DFT results

| formula | symmetry | case | functional | result |
|---|---|---|---|---|
| monoclinic HfTiZr4N2 | #12 | - | r2SCAN | average nearest-neighbor distance around Ti (CN = 2) 2.055 Å |
| hexagonal MgZnGa | #187 | Li incorporated on the Zn sublattice (Li_Zn), site fraction 1/12 | HSE06 | density of states within about 0.4 eV of the Fermi energy 0.265 states/eV per atom |